First-principles data

With r²SCAN, we obtain for Hf2 N4 Sc1 Zr1 in No. 123 a volume per atom of 12 A^3/atom. With HSE, we obtain for B2 Hf1 O5 in No. 144 a calculated smallest direct band-gap energy Eg,dir of 6.21 eV. With r²SCAN, we obtain for the (0001) Ga2 Li1 surface in No. 194 a specific surface energy of 0.5 J/m². With r²SCAN, we obtain for ThAgPO in P4/nmm a calculated smallest direct band-gap energy Eg,dir of 0.48 eV. Calculations on As2 Mg1 O6 in No. 162 with r²SCAN yield an absolute ratio of negative- to positive-Grüneisen mode contributions to thermal expansion at 300 K, calculated with r²SCAN of 0.00 % and an αV/3 at 300 K (r2SCAN, full QHA) of 8.6 ppm/°C. Calculations on SrBiTi2O6 in Fm-3m with r²SCAN (remark: the magnetic order is undecided) yield a maximum on-site magnetic moment of 0.10 μB, a saturation magnetic polarisation Js of 0.03 T, a magnitude of the spin polarisation of the Fermi-level density of states of 8 % and an energy of the lowest non-ferromagnetic order relative to the ferromagnetic state of 0.0 meV per magnetic atom. Calculations on Co2 S3 Zn1 in No. 119 with r²SCAN+rVV10 yield a formation energy of -0.6 eV per atom. With Boltzmann equation in r²SCAN+U, we obtain for Na6NiO4 in Cc (temperature: 300) a r2SCAN+U BTE mode-averaged phonon linewidth normalized by frequency at 300 K of 13.2 %. Calculations on Al1 Cd2 In1 Sb2 Te2 in No. 5 with r²SCAN+rVV10 yield a shear modulus μ of 19 GPa and a Young's modulus of 49 GPa. Calculations on the (0001) K1 Li1 Lu2 O4 surface in No. 160 with r²SCAN yield a specific surface energy of 0.7 J/m². Calculations on Cl1 In1 Sb2 Se4 in No. 12 with mBJ yield a calculated difference between the lowest direct gap and the fundamental band gap in mBJ of 0.13 eV. Calculations on O2 Si1 in No. 4 with r²SCAN yield a shear modulus μ of 47 GPa and a Young's modulus of 111 GPa. As measured, O2 Si1 (amorphous, fused quartz) has a Young's modulus of 73 GPa. As measured, O2 Si1 (amorphous, glass) has a shear modulus of 31 GPa.